Compound, Symmetry, Functional, Result
CRu₂SrZn₂, P4/mmm, DFT (r2SCAN), PDOS(E_F) of strontium 4d orbitals per eV per atom of Sr 0.22; PDOS(E_F) of ruthenium 4d orbitals per eV per atom of Ru 0.84; PDOS(E_F) of zinc 3d orbitals per eV per atom of Zn 0.012; PDOS(E_F) of carbon 2p orbitals per eV per atom of C 0.12
LaCo4Ge2, P42/mnm, DFT (r2SCAN), PDOS(E_F) of lanthanum 5d orbitals per eV per atom of La 0.34; PDOS(E_F) of lanthanum 4f orbitals per eV per atom of La 0.11; PDOS(E_F) of cobalt 3d orbitals per eV per atom of Co 0.73; PDOS(E_F) of germanium 4s orbitals per eV per atom of Ge 0.019; PDOS(E_F) of germanium 4p orbitals per eV per atom of Ge 0.31
Sr2PtSi3, P6/mmm, DFT (r2SCAN), PDOS(E_F) of strontium 4d orbitals per eV per atom of Sr 0.37; PDOS(E_F) of platinum 5d orbitals per eV per atom of Pt 0.23; PDOS(E_F) of silicon 3p orbitals per eV per atom of Si 0.42
Fe₃Hf₂V, R3̄m, DFT (r2SCAN), PDOS(E_F) of hafnium 5d orbitals per eV per atom of Hf 0.61; PDOS(E_F) of vanadium 3d orbitals per eV per atom of V 0.79; PDOS(E_F) of iron 3d orbitals per eV per atom of Fe 0.50
N₈Sc₄Ta₃Ti, R3̄m, DFT (r2SCAN), PDOS(E_F) of scandium 3d orbitals per eV per atom of Sc 0.26; PDOS(E_F) of titanium 3d orbitals per eV per atom of Ti 1.18; PDOS(E_F) of tantalum 5d orbitals per eV per atom of Ta 0.74; PDOS(E_F) of nitrogen 2p orbitals per eV per atom of N 0.11
RhZn₃, I4/mmm, DFT (r2SCAN), PDOS(E_F) of rhodium 4d orbitals per eV per atom of Rh 0.50; PDOS(E_F) of zinc 3d orbitals per eV per atom of Zn 0.009
europium dicarbide, I4/mmm, DFT (r2SCAN), PDOS(E_F) of europium 5d orbitals per eV per atom of Eu 0.088; PDOS(E_F) of europium 4f orbitals per eV per atom of Eu 2.24; PDOS(E_F) of carbon 2p orbitals per eV per atom of C 0.053
PrNi5, P6/mmm, DFT (r2SCAN), PDOS(E_F) of praseodymium 5d orbitals per eV per atom of Pr 0.28; PDOS(E_F) of nickel 3d orbitals per eV per atom of Ni 0.69
Ti2FePdPt2Al2, P-4m2, DFT (r2SCAN), PDOS(E_F) of titanium 3d orbitals per eV per atom of Ti 0.80; PDOS(E_F) of iron 3d orbitals per eV per atom of Fe 0.55; PDOS(E_F) of palladium 4d orbitals per eV per atom of Pd 0.33; PDOS(E_F) of platinum 5d orbitals per eV per atom of Pt 0.28; PDOS(E_F) of aluminum 3p orbitals per eV per atom of Al 0.27
Ba₂MgSr₆, P6̄m2, DFT (r2SCAN), PDOS(E_F) of barium 5d orbitals per eV per atom of Ba 0.57; PDOS(E_F) of strontium 4d orbitals per eV per atom of Sr 0.46
PdSe₂Te₂, C2/m, r2SCAN+rVV10, PDOS(E_F) of palladium 4d orbitals per eV per atom of Pd 0.36; PDOS(E_F) of tellurium 5s orbitals per eV per atom of Te 0.025; PDOS(E_F) of tellurium 5p orbitals per eV per atom of Te 0.38; PDOS(E_F) of selenium 4p orbitals per eV per atom of Se 0.30
F₅K₂Rb₂, Cmce, DFT (r2SCAN), PDOS(E_F) of fluorine 2p orbitals per eV per atom of F 2.08